ordered Hf<sub>0.5</sub>Zr<sub>0.5</sub>O<sub>2</sub> (Pc, no. 7), La-Y pair (La<sub>Hf</sub>–Y<sub>Hf</sub>), ordered alloy, lowest-energy configuration for each charge state by DD-r2SCAN (remark: the pair may not be bound; not checked against measurements) → relaxation volume (charge -2, Fermi level at the valence band top) 23.1 Å³, relaxation volume (charge -2, Fermi level at the conduction band bottom) 18.8 Å³, slope of the formation energy with tensile biaxial strain in the (001) plane (charge -2, Fermi level at the valence band top) -404 meV/%, slope of the formation energy with tensile strain under uniaxial stress along [100] (charge -2, Fermi level at the valence band top) -67 meV/%
cleavage of the Si–O bond in SiH(CH<sub>3</sub>)<sub>2</sub>-OSiH<sub>3</sub> (a model cluster for a silylated oxide or low-k dielectric) by aqueous HF<sub>2</sub>⁻, 3 extra explicit H2O, [etchant] = 1 M, associative pathway by ωB97M-V/SMD//B3LYP-D4 (remark: this method missed its lab check) → gas-phase electronic part of the Gibbs energy barrier at 25 °C -5.0 kJ/mol, continuum solvation part of the Gibbs energy barrier at 25 °C 34.3 kJ/mol, zero-point part of the Gibbs energy barrier at 25 °C 4.2 kJ/mol, thermal enthalpy part of the Gibbs energy barrier at 25 °C 5.2 kJ/mol, entropic (-TΔS) part of the Gibbs energy barrier at 25 °C 38.9 kJ/mol